DFT (LDA) predicts that MoC (space group P63/mmc) (at 10 GPa) has a calculated band-gap energy of 0.00 eV. In experiments on MoC (NaCl type, Fm-3m) at ambient pressure, the band gap is 0 eV (a metal, no gap).

PBE0@PBE gives rock-salt CsCl (space group Fm-3m) a calculated band-gap energy of 6.94 eV. As measured, CsCl (CsCl type, Pm-3m) has a band gap of 8.3 eV (mostly low-temperature values).

PW91 predicts that PbSi5 (space group P3m1, No. 156) has a calculated band-gap energy of 0.00 eV.

PBE+D3(BJ) predicts that tungsten dioxide (space group P63/mmc, No. 194) has a calculated band-gap energy of 1.01 eV.

DFT-HSE06 gives In3P2As (space group Imm2, No. 44) (uniaxial strain ε = +1.5% along [100]) a calculated band-gap energy of 0.75 eV.

DFT-HSE06 gives K2Te (space group Fm-3m) (at 3 GPa) a calculated band-gap energy of 3.21 eV.

DFT-HSE06 gives RbGeBr2I (space group P4/mmm, No. 123) (P = 2 GPa) a calculated band-gap energy of 0.34 eV.

DFT-HSE06 predicts that Sb2Se2Te (space group R-3m, No. 166) has a calculated band-gap energy of 0.42 eV.

DFT (LDA) predicts that GeSiO4 (space group Cmmm, No. 65) has a calculated band-gap energy of 2.63 eV.

DFT (LDA) gives In2GaAlP4 (space group P3m1) a calculated band-gap energy of 0.52 eV. Experimentally, Al0.25Ga0.25In0.5P (alloy, F-43m) has a band gap of 2.25 eV (disordered alloy, at direct-indirect crossover composition).

HSE06@PBE predicts that Sn2GeSiO8 (space group Pmmm) (-1.6% uniaxial strain along [100]) has a calculated band-gap energy of 2.85 eV.

PBE+D3(BJ) predicts that GaInSSe (space group P-6m2, No. 187) has a calculated band-gap energy of 0.66 eV.

r²SCAN+D3(BJ) gives BiCuCl4 (space group C2/m, No. 12) a calculated band-gap energy of 0.85 eV.

DFT-HSE06 predicts that simple cubic selenium (P = 4.5 GPa) has a calculated band-gap energy of 0.00 eV. In the lab, Se (hexagonal, P3121) at ambient pressure shows a band gap of 1.74 eV (300 K).

PBE0@PBE gives PbBa2As2 (space group Cmc21, No. 36) a calculated band-gap energy of 1.08 eV.

DFT-r2SCAN gives LuYLa2O6 (space group P3m1, No. 156) ((0001) in-plane biaxial strain of -1%) a calculated band-gap energy of 3.83 eV.

vdW-DF gives PtSn3S8 (space group R-3m, No. 166) ((0001) in-plane biaxial strain of -0.8%) a calculated band-gap energy of 0.95 eV.

HSEsol predicts that a free-standing 2D crystal of SnYSbS4 (constrained to the ScSnSbS4 lattice) has a calculated band-gap energy of 1.40 eV.

DFT-PBE gives SnSrS3 (space group Amm2, No. 38) (P = 4.5 GPa) a calculated band-gap energy of 0.00 eV.

PBEsol+D3(BJ) gives InCaRbP2 (space group P-4m2, No. 115) ((001) in-plane biaxial strain of +2.4%) a calculated band-gap energy of 0.81 eV.

mBJ predicts that CdZnS2 (space group P-4m2) has a calculated band-gap energy of 3.13 eV.

DFT (LDA) gives Zr6C5N (space group C2/m, No. 12) a calculated band-gap energy of 0.00 eV.

DFT (LDA) predicts that K2TaNbO6 (space group C2) has a calculated band-gap energy of 3.73 eV. In experiments on KTa0.5Nb0.5O3 (alloy), the band gap is 3.6 eV.

DFT-PBEsol gives Si3Ge2Sn (space group Imm2) (-2.4% uniaxial strain along [100]) (remark: doubtful: the gap is so narrow that the bands may be crossed or inverted) a calculated band-gap energy of 0.11 eV.

GW (G₀W₀@PBE) predicts that NaCl-type barium oxide has a calculated band-gap energy of 3.39 eV. Measurements on it find a band gap of 3.98 eV (NaCl structure, 2 K, direct, at X).

HSE06@PBE predicts that Al3BN4 (space group P-43m, No. 215) (biaxially strained by +3.6% in the (001) plane, cell otherwise fixed) has a calculated band-gap energy of 4.39 eV.

DFT-PBEsol predicts that AgBi2S3Br (space group P21/m) (-1.2% uniaxial strain along [100]) has a calculated band-gap energy of 0.59 eV.

PBE0 predicts that CrCsP2Se7 (space group C2, No. 5) (uniaxial strain ε = -0.5% along [100]) has a calculated band-gap energy of 2.88 eV.

PBE+D3(BJ) gives ScSb3Se3Te3 (space group R3m, No. 160) a calculated band-gap energy of 0.67 eV.

DFT-PBE predicts that Zn7S4Se3 (space group R3m, No. 160) (biaxially strained by +1.5% in the (0001) plane, cell otherwise fixed) has a calculated band-gap energy of 1.20 eV.

mBJ predicts that W2NiLi2O8 (space group P-1, No. 2) has a calculated band-gap energy of 3.50 eV.

HSEsol predicts that In2Ag2GeS6 (space group Cc, No. 9) (+1.12% [010]/[001] shear strain) has a calculated band-gap energy of 1.85 eV. When unstrained In2Ag2GeS6 (monoclinic, Cc) is measured, the band gap is 1.96 eV.